First-principles data

With OFR2, we obtain for ScMnNi4 (F-43m, cubic) a N(E) within ~0.4 eV of E_F of 0.835 states/eV per atom, a DOS spin polarization near E_F of -35.57 % and a largest single-site spin moment (m_max) of 3.872 μ_B.
With r2SCAN, we obtain for Ag3Al7 (C2/m, monoclinic) a N(E) within ~0.2 eV of E_F of 0.304 states/eV per atom.
With HSE06, we obtain for a film with its surfaces parallel to the (010) planes of Ba5ZnIn2 (about 7 Å thick (on the ordered crystal's own axes), with Ca for the outermost Ba) a calculated E_g of 0.00 eV.
With PBEsol, we obtain for the (001) surface of EuIrSn2 (Cmcm) (11.2 Å film) a work function Φ of 4.00 eV.
Calculations on a niobium atom occupying a ruthenium lattice site in B2 ruthenium aluminide (Pm-3m, cubic) (1 in 16) with r2SCAN yield a N(E) within ~0.4 eV of E_F of 0.571 states/eV per atom.
With HSE06, we obtain for a neutral F vacancy (next to 1 Mn) in LaMnF5 (C2/c) (28-atom cell) (remark: not the ground state) a largest displacement of a host atom of 0.182 Å.
Calculations on ZrIn3 (I4/mmm, tetragonal) with HSE06 yield a N(E) within ~0.2 eV of E_F of 0.284 states/eV per atom and an average v_F of 7.930 10⁵ m/s.
With HISS, we obtain for a neutral O vacancy (next to 2 Co, 1 Fe and 1 Ni) in CoFeNiO4 (Imma) (28-atom cell) a calculated max. energy gap near E_F of 1.891 eV, a calculated occupied-unoccupied gap of 1.891 eV, a total spin magnetic moment of the cell of 28 μ_B and a largest single-site spin moment (m_max) of 4.059 μ_B.
With PBEsol, we obtain for a lead atom occupying an indium lattice site (3-fold site) in In2S (indium(I) sulfide) (R-3m, rhombohedral) (1 in 16) a N(E) within ~0.4 eV of E_F of 0.358 states/eV per atom.
With HSE06, we obtain for a film with its surfaces parallel to the (001) planes of NdTeCl (about 8 Å thick, with S for the outermost Te) a net magnetic moment μ of 1.00 Bohr magnetons per atom.
With AM05, we obtain for Ti2ZnN (P63/mmc, hexagonal) a N(E) within ~0.4 eV of E_F of 0.542 states/eV per atom.
Calculations on a neutral Se vacancy (next to 1 Pd and 2 Sn) in PdSnSe4 (C2/m) (36-atom cell) with r2SCAN+D3(BJ) yield an average nearest-neighbor outward relaxation at the defect site of 0.128 Å and a largest displacement of a host atom of 0.376 Å.
Calculations on As substituting for S in a sheet of Re2SSeTe2 (1 in 6) with r2SCAN yield an a-axis length of 6.780 Å, a b-axis length of 7.007 Å, a height difference Δz between the highest and lowest atoms of 3.657 Å, an average distance from the dopant site to its 3 nearest neighbors of 2.497 Å and a relative change in area per atom of -0.366 %.
Calculations on the MgZrRh (100) surface (Pnma, orthorhombic) (11.1 Å film) with LDA (remark: doubtful: it includes the strain energy of another functional's geometry) yield a surface energy γ of 2.10 J/m^2.
With HSE06, we obtain for Ge substituting for Ni in Ba3NiO4 (R-3c) (1 in 4) an a-axis length of 7.801 Å, a length of lattice vector c of 16.99 Å, an average distance from the dopant site to its 3 nearest neighbors of 1.849 Å and a change in cell volume per atom of 1.196 %.
Calculations on Y4CoNi3Sn2 (Cm, monoclinic) with HSE06 (remark: doubtful: it includes the strain energy of another functional's geometry) yield a formation energy referenced to the Cmmm phases of Y2Ni2Sn and Y2Co2Sn of 88.43 meV per atom.
With HSE06, we obtain for a neutral chlorine interstitial in RbGeVCl6 (P312, trigonal) (27-atom cell) a calculated occupied-unoccupied gap of 1.305 eV, a total spin magnetic moment of the cell of 5 μ_B and a largest single-site spin moment (m_max) of 1.777 μ_B.
Calculations on a (001) slab of CsI2Br (cesium bromodiiodide) (Pnma, orthorhombic) (14.5 Å film) with TM yield an ionisation energy of 6.09 eV.
With r2SCAN, we obtain for the (110) surface of NbNiSn (F-43m) (6.3 Å film) an average distance from each atom to its closest neighbor of 2.537 Å, an extent of the slab's atomic coordinates along the surface normal of 4.625 Å and a shortest interatomic distance of 2.457 Å.
With r2SCAN, we obtain for Nb5VMo6Si4 (C2) a D_calc of 8.219 g/cm^3, an average distance from each atom to its closest neighbor of 2.533 Å, an a-axis length of 12.11 Å, a b-axis length of 7.016 Å, a length of lattice vector c of 7.024 Å and a lattice parameter β (conventional cell) of 125.4 degrees.
With r2SCAN, we obtain for a neutral fluorine interstitial in Na2RhF6 (P-31m, trigonal) (27-atom cell) a largest displacement of a host atom of 1.471 Å.
With HSE06, we obtain for the Fe5B2 (100) surface (Cmmm, orthorhombic) (4.3 Å film) a work function Φ of 3.79 eV.
With PBEsol, we obtain for rock-salt CoO (Fm-3m) an a-axis length of 4.159 Å, a D_calc of 6.917 g/cm^3, an average distance from each atom to its closest neighbor of 2.080 Å and a Co–neighbour distance averaged over the 6 closest atoms of 2.080 Å. When CoO (Fm-3m) is measured, a = 4.26 Å (rock-salt) and the density is 6.45 g/cm³ (cubic, 298 K).
Calculations on a neutral vacancy on the antimony sublattice (site 1 of 3) in Sr2PtNi3Sb4 (P-4m2, tetragonal) (30-atom cell) with r2SCAN yield a N(E) within ~0.4 eV of E_F of 0.565 states/eV per atom.